## tetragonal Rh2In2Ga (No. 127)
r²SCAN results
bulk resistivity times mean free path along the axis where the product is largest: 17.0 ×10⁻¹⁶ Ω m²

## Ti2Ni2Ir2GaAl (P-4m2)
r²SCAN results
nearest-neighbour bond length d(Ir–Al): 2.61 Å
nearest-neighbour bond length d(Ti–Ir): 2.61 Å
nearest-neighbour bond length d(Ni–Ga): 2.62 Å
nearest-neighbour bond length d(Ti–Ni): 2.62 Å

## monoclinic Ca6As3P (No. 14)
r2SCAN+rVV10 results
effective hole mass along a direction tilted 13° from the normal to the a–b plane: 0.67 mₑ
effective mass of holes in the b direction: 1.8 mₑ
m* of holes at 13° from the a-axis: 2.6 mₑ

## rhombohedral Cu3ScSe3 (No. 148)
r²SCAN results
EFG V_zz (Cu): -1.11 ×10²¹ V/m²
quadrupole asymmetry parameter for copper: 0.42
unsigned quadrupole coupling constant (QCC) of Cu: 5.92 MHz
Cu NQR frequency ν_NQR (highest line): 3.04 MHz
EFG V_zz (Sc): 0.59 ×10²¹ V/m²
quadrupole asymmetry parameter for scandium: 0.00

## tetragonal Pd5Pt4Ag (No. 123)
r²SCAN results
enthalpy of formation: 0.0 eV per atom

## trigonal Cs3KMo2S8 (No. 164)
r2SCAN+rVV10 shifted to the HSE06 gap results
ordinary refractive index at 589 nm: 2.46
refractive index n in the crystallographic c direction at λ = 589 nm: 2.50

## tetragonal ThRh2Si2 (No. 139)
r²SCAN results
mean imaginary dielectric constant ε₂ due to interband transitions at wavelengths of 800 to 2500 nm: 31

## monoclinic Ca2Pt2In (No. 15)
r²SCAN results
cell volume per atom: 23 Å^3/atom

## tetragonal LaScRh (No. 129)
r²SCAN results
optical dielectric constant (real part, 633 nm): 5.0
ε_2 at 633 nm: 15

## hexagonal Sc3RuIn3Sn2 (No. 189)
r²SCAN results
volume-normalized absorption cross section of a small nanosphere in water (400–700 nm): 9.0 μm²/μm³
volume-normalized absorption cross section of a small nanosphere in water (700–1350 nm): 4.1 μm²/μm³

## trigonal Ta6CN (No. 163)
r²SCAN results
5d-projected electron count per Ta site in the occupied bands: 3.8
occupied Ta 5d band centre relative to E_F: -2.53 eV
2p-projected electron count per C site in the occupied bands: 3.3
occupied C 2p band centre relative to E_F: -4.77 eV
2p-projected electron count per N site in the occupied bands: 4.0
occupied N 2p band centre relative to E_F: -6.54 eV

## Ti2RhIrAs2 (Pm), 193Ir Mössbauer spectrum
r²SCAN results
average Mössbauer isomer shift (IS) referenced to iridium metal: 0.60 mm/s

## tetragonal TmCoIn5 (No. 123)
r²SCAN results
volume-normalized absorption cross section of a small nanosphere in water (400–700 nm): 10 μm²/μm³
volume-normalized absorption cross section of a small nanosphere in water (700–1350 nm): 4.6 μm²/μm³

## ν-samarium orthoborate
GW (G0W0@r2SCAN) results
remark: 4f levels left out
calculated minimum direct band gap: 8.03 eV
Z(VBM): 0.79
quasiparticle renormalization factor Z at the CBM: 0.85

## tetragonal Zr4CuAs (No. 124)
r²SCAN results
calculated E_gap: 0.0 eV

## C14H14N4O3S (P21)
r2SCAN+rVV10 results
average Bader volume of C: 8.9 Å^3
average Bader volume of H: 5.1 Å^3
average Bader volume of O: 17.3 Å^3
average Bader volume of N: 13.6 Å^3
average Bader volume of S: 31.5 Å^3

## triclinic C12H8Hg2I4N6 (No. 2)
HSE06 results
calculated minimum direct band gap: 2.03 eV
calculated E_g^SOC: 1.81 eV
calculated spin-orbit-corrected direct band-gap energy: 1.87 eV

## Ca2ZnGe3 (P63/mmc)
r²SCAN results
wavelength of the reflectance dip: 430 nm
reflectivity at the dip: 48 %

## rhombohedral K8PuO6 (No. 148)
r2SCAN+rVV10 results
free-carrier plasma frequency: 0.51 eV
root-mean-square Fermi velocity: 1.93 ×10⁵ m/s
ρ·λ: 627 ×10⁻¹⁶ Ω m²
smallest intraband plasma frequency: 0.07 eV
plasma frequency along the direction where it is highest: 0.62 eV
electrical resistivity times electron mean free path (ρ·λ) for transport along the best axis: 440 ×10⁻¹⁶ Ω m²

## trigonal HfZr3Zn8 (No. 156)
r²SCAN results
normalized volume derivative of the magnetic moment, (V/M)(dM/dV): 0.41
bulk modulus B: 115 GPa

## Y4Pd6Pt7 (Im-3m)
r²SCAN results
L* (CIELAB colour): 79
colour parameter a*: 2
CIELAB b*: 0.00
CIELAB chroma C*: 2

## ScPtGaGe (Cmc21)
r²SCAN results
N(E_F): 0.41 per eV per atom

## orthorhombic Sc2Mg5In (No. 38)
r²SCAN results
optical dielectric constant (real part, 633 nm): -7.2
ε_2 at 633 nm: 20

## monoclinic Zr2SeS3 (No. 12)
r2SCAN+rVV10 shifted to the HSE06 gap results
n(0): 2.92
electronic part of the relative permittivity (ε_el): 8.56
n(589 nm): 3.84
static electronic birefringence: 0.496
birefringence value (Δn) at λ = 589 nm: 1.238
direct-transition absorption onset at α = 1 × 10⁴ cm⁻¹: 2.07 eV

## Ca4GeN4 (P-1)
r²SCAN results
m_e* (14° from [10−1]): 0.34 mₑ
m_e* (10° from [1−11]): 0.36 mₑ
electron effective mass m_e* (12° off the b-axis): 0.46 mₑ

## tetragonal Y4Ru3Ag (No. 123)
r²SCAN results
average Bader volume of Y: 15.1 Å^3
average Bader volume of Ru: 25.7 Å^3
average Bader volume of Ag: 27.7 Å^3

## triclinic RhNb3S6 (No. 2)
HSE06 results
calculated E_gap: 0.0 eV

## monoclinic Rb2IrO2F4 (No. 12)
r2SCAN shifted to the HSE06 gap results
n(0): 1.86
electronic part of the relative permittivity (ε_el): 3.47
n(589 nm): 1.98
static electronic birefringence: 0.634
birefringence value (Δn) at λ = 589 nm: 0.968
direct-transition absorption onset at α = 1 × 10⁴ cm⁻¹: 1.87 eV

## tetragonal Sr2Zn4In3Ga (No. 115)
r²SCAN results
reflectivity at 450 nm: 53 %
reflectivity at 550 nm: 56 %
reflectivity at 633 nm: 56 %
reflectivity at 650 nm: 56 %

## monoclinic Ba6Au2NS (No. 14)
r2SCAN+rVV10 results
enthalpy of formation: -0.9 eV per atom

## tetragonal TiGeTe (No. 129)
r2SCAN+rVV10 results
Bader partial charge averaged over Ti sites: 1.40 e
Bader partial charge averaged over Ge sites: -0.56 e
Bader partial charge averaged over Te sites: -0.85 e

## BaMnF6 (R-3)
r2SCAN+U results
unsigned quadrupole coupling constant (QCC) of Mn: 2.63 MHz
Mn NQR frequency ν_NQR (highest line): 0.790 MHz
EFG V_zz (F): 12.7 ×10²¹ V/m²
quadrupole asymmetry parameter for fluorine: 0.16